Computed values

Within CCSD(T) with measured sublimation enthalpies, the reaction Ir(acac)(CO)2(g) + 12 N2O(g) → Ir(s) + 7 CO2(g) + 3/2 H2(g) + 12 N2(g) + 2 H2O(g) (acac: acetylacetonate) is found to have an enthalpy of reaction at 298 K of -37.10 eV.

The reaction Al(acac)2* + F* → Al vacancy + AlF(acac)2(g) at a top Al atom (originally bonded to 2 O and 2 F) on amorphous Al2O3 (7.2 F nm⁻²) (surface area of 1.11 nm² per cell) was studied in r2SCAN+rVV10 (remark: not checked against measurements; crowded by its periodic images; one patch of a glass that a learned potential made; the surface is metastable, as it has a lower form), where its desorption energy of the volatile etch product equals 3.03 eV.

Within r²SCAN, an O atom (bonded to 1 In and 2 Ga at 1.87 to 2.20 Å) in a-InGaZnO4 cooled at a rate of 270 × 10¹² K/s (melt-quench model no. 2, without defects) (remark: such values missed their lab check; a learned potential made the glass) is found to have an electric quadrupole coupling constant C_Q of the O-17 nucleus of 5.50 MHz and a quadrupolar asymmetry of 0.75.

A surface W atom (bonded to 10 W, and to N of the adsorbate; 0.1 Å above the adsorbate-free surface's top heavy atom; one of 2 alike) beside intact adsorbed N2 on bare W(110) (coverage 0.88 per nm²) was studied in PBEsol ΔSCF on r2SCAN+rVV10 geometries (remark: its lab check passed, but had no case like this), where its W 4f7/2 core-level binding energy relative to EF (calibrated against one experimental peak) equals 31.47 eV and its W 4f7/2 core-level shift with respect to the substrate line equals 0.07 eV.

Within rev-vdW-DF2, the reaction Ir(EtCp)* + H* → Ir* + EtCpH* on Al/Ir-terminated IrAl(110) (EtCpH: 1-ethylcyclopentadiene) (remark: this method puts whole depositions too far uphill) is found to have a reaction energy with each species adsorbed separately of 1.03 eV.

Within r2SCAN+rVV10 on rev-vdW-DF2 geometries, an ordered monolayer of the thiol C7H8S (R-SH → RS* + ½ H2, R = benzyl) on bare Cu(111) substrate (remark: this kind of calculation missed its lab check; without the metal adatoms that real thiolates bind) is found to have a packing density with the lowest energy per molecule among 3.64, 4.55 and 5.21 of 3.64 molecules/nm².

Within CCSD(T)//PBE0-D3(BJ), the gas-phase reaction TiCp(NMe2)3 + H2O → TiCp(NMe2)2(OH) + HNMe2 (remark: not checked against measurements; the barrier from the reactants' complex may be much higher) is found to have a HTS − ΣH(separated reactants) at 298 K, one step of 24.8 kJ mol⁻¹.

Within RPBE on r2SCAN geometries, tantalum impurity atoms dissolved in Zr [P6_3/mmc] (remark: the same calculation in r2SCAN missed its lab check on differences between solutes) is found to have an activation energy for vacancy-mediated diffusion at equilibrium, referenced to the most stable site of 2.90 eV.